Calculated properties

With DFT-r2SCAN, we obtain for NbVRu$_{2}$Sb$_{2}$ (Pm) a V/N of 19 A^3/atom.